PF_ads → F_ads + P_ads on NiAl(100), Al-terminated; rev-vdW-DF2 (remark: not checked against measurements); ΔE<sub>r</sub> (each adsorbed species calculated separately): -1.87 eV
the reaction Zr(CH3O)(MeCp)(CH3)* → Zr(MeCp)(CH3)* + CH3O* on Al-terminated D023-ZrAl3(110); optB88-vdW//rev-vdW-DF2 (remark: this method puts whole depositions too far uphill); ΔE<sub>r</sub> (each adsorbed species calculated separately): -0.23 eV
2×2 Al adatom structure of clean AlN(0001), reaction HCl(g) → Cl* + H* (dissociative adsorption; Cl goes to the Al rest atom and H to the Al adatom) at an adatom and the nearest rest atom (bare Al and bare Al), A = 1.00 nm² per surface cell; r²SCAN+rVV10 (remark: not checked against measurements); energy of the product relative to the separated reactants: -3.01 eV
amorphous SiOCN (hydrogen content 11 at.%, cell composition Si<sub>40</sub>O<sub>40</sub>N<sub>18</sub>C<sub>10</sub>H<sub>14</sub>), reaction Si-O + HBr → Si-Br + H-O of one molecule with one Si-O bond, one bond chosen as representative, 1.64 Å long, coordination 2 O + 2 C at the attacked Si and 2 Si at the leaving O, angle at that O 120°; r²SCAN on r²SCAN+rVV10 geometries (remark: the same calculation in r2SCAN+rVV10 missed its lab check on reaction energies; the glass is a bond-switching model); energy of the product minus that of the free molecule plus the empty glass: 2.13 eV
OH-terminated amorphous SiO<sub>2</sub> (4.1 OH nm⁻²), etch step (*O)SiF3 + HCl(g) + NH3(g) → *OH + NH3(g) + SiClF3(g) (HCl breaking the last Si-O back bond, with NH3 as the proton's relay; once the site has reacted with 2 HF), Si center with bond distances of 1.56, 1.57 and 1.57 Å to F and 1.60 Å to O before reaction, 1.60 Å bond cleaved, 1.45 nm² simulation cell; HSE06-D3(BJ)//r²SCAN+rVV10 with a CCSD(T) cluster correction (remark: not checked against measurements; one patch of a glass that a learned potential made; one site of one small amorphous model; the surface is metastable, as it has a lower form); reaction energy from separated reactants to separated products: 0.43 eV
SrTiO<sub>3</sub> (amorphous), reaction Ti-O + HF → Ti-F + H-O of one molecule with one Ti-O bond, at one 1.8 Å bond picked as typical, with the attacked Ti bonded to 4 O, and the leaving O to 1 Ti and 4 Sr at angles of 83°, 86°, 106° and 120° to the bond; r²SCAN+rVV10 (remark: this method missed its lab check on reaction energies; a learned potential made the glass; other bonds change too; the search is unsure in glasses with a metal; the molecule falls apart with no barrier; the attacked bond doesn't fully break); energy of the product minus that of the free molecule plus the empty glass: -0.82 eV
CH<sub>3</sub>OH(a) → CH<sub>2</sub>OH(a) + H(a) on Ti<sub>5</sub>Si<sub>3</sub>(0001)-Si/Ti; RPBE//rev-vdW-DF2 (remark: not checked against measurements; the program warned about an electronic state); ΔE<sub>r</sub> (each adsorbed species calculated separately): -1.30 eV
elementary step CH<sub>3</sub>CH(CH<sub>3</sub>)OH* + * → CH<sub>3</sub>CH(CH<sub>3</sub>)O* + H* on Pt(111); optB88-vdW//rev-vdW-DF2 (remark: not checked against measurements); ΔE<sub>r</sub> (each adsorbed species calculated separately): 0.47 eV
reaction AlH(N(CH3)2)2* → AlH(N(CH3)2)* + N(CH3)2* on Al/Cu-terminated θ-CuAl2(101); optB88-vdW//rev-vdW-DF2 (remark: this method puts whole depositions too far uphill); ΔE<sub>r</sub> (each adsorbed species calculated separately): 0.19 eV
the reaction TaH3Cp2* → TaH3(Cp)* + (Cp)* on N-terminated ε-TaN(10-11); RPBE//rev-vdW-DF2 (remark: this method puts whole depositions too far uphill; an adsorbate's ring lies on the surface, and has nearly left its metal); ΔE<sub>r</sub> (each adsorbed species calculated separately): -1.85 eV
reaction Al(dmap)Cl2* → AlCl2* + dmap* on Al/Cu-terminated η2-CuAl(001) (axes b < c < a), dmap: 1-dimethylamino-2-propoxide; optB88-vdW//rev-vdW-DF2 (remark: this method puts whole depositions too far uphill); ΔE<sub>r</sub> (each adsorbed species calculated separately): 0.33 eV
HCOOH* dissociation to COOH* and H* on the Ir(211) surface with 1.6 preadsorbed EtCp ligands per nm², in-plane cell area 1.82 nm²; r²SCAN+rVV10//rev-vdW-DF2 (remark: not checked against measurements); ΔE<sub>r</sub> (each adsorbed species calculated separately): -1.19 eV
La<sub>2</sub>Si<sub>2</sub>O<sub>7</sub> (amorphous), reaction La-O + NH3 → La-NH2 + H-O of one molecule with one La-O bond, one bond selected for low TS and product energies, r = 2.16 Å, CN(attacked La) = 6 O, CN(leaving O) = 3 La, angles to the bond at the leaving atom 127° and 138°; r²SCAN+rVV10 (remark: this method missed its lab check on reaction energies; a learned potential made the glass; other bonds change too; the search is unsure in glasses with a metal; the attacked bond doesn't fully break); energy of the product minus that of the free molecule plus the empty glass: -0.38 eV
dissociation of BN(C(CH<sub>3</sub>)(NCH<sub>3</sub>))(CH<sub>3</sub>)* into Me-amd* and B* on the Co(0001) surface, Me-amd: N,N'-dimethylacetamidinate; optB88-vdW//rev-vdW-DF2 (remark: not checked against measurements); ΔE<sub>r</sub> (each adsorbed species calculated separately): 1.18 eV
GeSe<sub>2</sub> (amorphous), reaction Se-Se + CH3OH → Se-OCH3 + H-Se of one molecule with one Se-Se bond, representative 2.35 Å Se–Se bond, attacked Se with 1 Se + 1 Ge neighbours, leaving Se with 1 Se + 1 Ge at 97° to the bond; r²SCAN on r²SCAN+rVV10 geometries (remark: the same calculation in r2SCAN+rVV10 missed its lab check on reaction energies; a learned potential made the glass; includes a lasting rearrangement of the glass); energy of the product minus that of the free molecule plus the empty glass: 1.60 eV
fragmentation of surface-bound SiI<sub>3</sub>CH<sub>2</sub>CHCH<sub>2</sub> into CH<sub>2</sub>CHCH<sub>2</sub> and SiI<sub>3</sub> adsorbates on NiSi(010) (Ni and Si in the terminating layer, unit cell edges b < a < c); r²SCAN+rVV10//rev-vdW-DF2 (remark: not checked against measurements; an adsorbate has partly split); ΔE<sub>r</sub> (each adsorbed species calculated separately): -0.99 eV